With DFT-r2SCAN, we obtain for Ba5Nb2O10 (Cmc21) a density-of-states mass of conduction electrons of 1.2 m_e, an effective density of states in the conduction band at 300 K of 3.2e+19 per cm³, an energy separation to the next conduction band of 0.05 eV, a hole effective mass of 26 m_e, a valence band DOS mass of 18 m_e and a VB effective density of states at 300 K of 2e+21 per cm³.

With r2SCAN+rVV10, we obtain for Na2PbSe4U (No. 10) a density-of-states mass of conduction electrons of 8.0 m_e, an effective density of states in the conduction band at 300 K of 5.7e+20 per cm³, a gap to the next-higher conduction band in the same spin channel of 0.12 eV, a hole effective mass of 2.1 m_e, a valence band DOS mass of 5.1 m_e and a VB effective density of states at 300 K of 2.9e+20 per cm³.